crystal  symmetry  case  functional  result
CuMnO2  P-1  under uniaxial strain of +3% in the [001] direction, other dimensions fixed  DFT-PBE  mean distance to the nearest neighbour 1.897 Å; shortest distance from Cu to its first shell of neighbours 1.883 Å; longest distance from Cu to its first shell of neighbours 1.883 Å
SnPbSeTe  P4/mmm  +3% uniaxial strain along [001], other dimensions held  DFT-PBEsol  mean distance to the nearest neighbour 3.100 Å; shortest distance from Pb to its first shell of neighbours 3.100 Å; longest distance from Pb to its first shell of neighbours 3.209 Å
WReSe4  -  two-dimensional crystal  DFT-PBEsol  mean distance to the nearest neighbour 2.508 Å; height between the outermost atoms 3.613 Å; lattice constant a 3.192 Å; lattice constant b 5.709 Å; mean distance from the Re site to its 6 nearest neighbours 2.515 Å
Nb2SiN  P4/mmm  under +2.25% shear between [110] and [001]  DFT-r2SCAN  mean distance to the nearest neighbour 2.390 Å; shortest distance from Si to its first shell of neighbours 2.390 Å; longest distance from Si to its first shell of neighbours 2.430 Å
Au2CuSn3  P6_3/mmc  (0001)-plane biaxial strain: -2.25%, cell clamped out of plane  DFT-r2SCAN  mean distance to the nearest neighbour 2.672 Å; shortest distance from Cu to its first shell of neighbours 2.611 Å; longest distance from Cu to its first shell of neighbours 2.694 Å
InGaS2  -  two-dimensional crystal  DFT-r2SCAN  mean distance to the nearest neighbour 2.435 Å; height between the outermost atoms 4.897 Å; lattice constant a 3.727 Å; mean distance from the S site to its 3 nearest neighbours 2.435 Å
Si2CGe  P3m1  pressurized to 8 GPa  DFT (LDA)  mean distance to the nearest neighbour 2.030 Å; shortest distance from C to its first shell of neighbours 1.865 Å
CoSBr  Pmmn  on the lattice of RhSBr  rev-vdW-DF2  mean distance to the nearest neighbour 2.324 Å; mean distance from the Co site to its 6 nearest neighbours 2.357 Å
Ge13Si3  Cm  under uniaxial strain of -1.5% in the [010] direction, other dimensions fixed  DFT-PBE  mean distance to the nearest neighbour 2.446 Å; shortest distance from Si to its first shell of neighbours 2.426 Å; longest distance from Si to its first shell of neighbours 2.453 Å
Ni2AuSn  Cmcm  (001)-plane biaxial strain: +2.4%, cell clamped out of plane  DFT-PBEsol  mean distance to the nearest neighbour 2.614 Å; shortest distance from Ni to its first shell of neighbours 2.601 Å; longest distance from Ni to its first shell of neighbours 2.836 Å
CuFeOSe  P4/nmm  using the CuFeOS cell parameters  rev-vdW-DF2  mean distance to the nearest neighbour 2.217 Å; mean distance from the Se site to its 4 nearest neighbours 2.417 Å
M'-YTaO4  P2/c  +4.5% shear strain between [010] and [100]  DFT-PBE  mean distance to the nearest neighbour 1.989 Å; shortest distance from Ta to its first shell of neighbours 1.882 Å; longest distance from Ta to its first shell of neighbours 2.265 Å
InScPBr  P4mm  on the lattice of InScPI  rev-vdW-DF2  mean distance to the nearest neighbour 2.832 Å; mean distance from the Br site to its 4 nearest neighbours 3.072 Å
WMoS4  Pm  +1% biaxial strain in the (001) plane, other dimensions held  PBE+D3(BJ)  mean distance to the nearest neighbour 2.408 Å; shortest distance from S to its first shell of neighbours 2.405 Å; longest distance from S to its first shell of neighbours 2.415 Å
ZrWGeSi3  Amm2  using the TaWGeSi3 cell parameters  DFT-PBEsol  mean distance to the nearest neighbour 2.655 Å; mean distance from the Zr site to its 10 nearest neighbours 2.675 Å
InBBi2  R3m  using the InBSb2 cell parameters  DFT-r2SCAN  mean distance to the nearest neighbour 2.457 Å; mean distance from the Bi site to its first shell of neighbours 2.429 Å